Calculations on Ga substituting for Zn in CdZnSeTe (Pmn21) (12.5% Ga) with r2SCAN meta-GGA yield a lattice constant a of 4.347 Å, a lattice constant b of 8.762 Å, a lattice constant c of 6.040 Å, a mean distance from the doped site to its 4 nearest neighbours of 2.655 Å and a change in volume per atom of 1.262 %. Calculations on a Ca_In center in B1 indium monoselenide (1 out of 16) with r2SCAN meta-GGA yield a lattice constant a of 5.873 Å, a mean distance from the doped site to its 6 nearest neighbours of 2.919 Å and a change in volume per atom of 0.450 %. With DFT (PBEsol), we obtain for Cu₂NiPt (I4/mmm) a lattice constant a of 3.631 Å and a lattice constant c of 7.335 Å. Calculations on a Eu_La center (6-fold site) in weberite-type La₃NbO₇ (Pnma) (1 out of 12) with DFT (PBEsol) yield a lattice constant a of 7.678 Å, a lattice constant b of 11.05 Å, a lattice constant c of 7.635 Å, a mean distance from the doped site to its 6 nearest neighbours of 2.368 Å and a change in volume per atom of -0.483 %. Calculations on a Pb_Bi center in BaBiO₆SbSr (R3) (1 out of 4) with r2SCAN meta-GGA yield a lattice constant a of 6.046 Å, a lattice constant c of 14.46 Å, a mean distance from the doped site to its 6 nearest neighbours of 2.327 Å and a change in volume per atom of -0.203 %. With r2SCAN meta-GGA, we obtain for a Cu_Zn center (site 2 of 2) in BiPd₁₂Zn₃ (P4/mmm) (1 out of 6) a lattice constant a of 3.992 Å, a lattice constant c of 15.21 Å, a mean distance from the doped site to its 12 nearest neighbours of 2.747 Å and a change in volume per atom of -0.314 %. Calculations on Cu₂GeS₂Se (Imm2) with r2SCAN meta-GGA yield a lattice constant a of 3.830 Å, a lattice constant b of 11.26 Å, a lattice constant c of 5.378 Å, a density of 4.907 g/cm³, a mean distance to the nearest neighbour of 2.280 Å and a shortest distance between two atoms of 2.225 Å. Calculations on a Ni_Pd center in Ba₄Pd₃ (I-43d) (1 out of 12) with r2SCAN meta-GGA yield a lattice constant a of 9.790 Å, a mean distance from the doped site to its 4 nearest neighbours of 3.134 Å and a change in volume per atom of -0.527 %.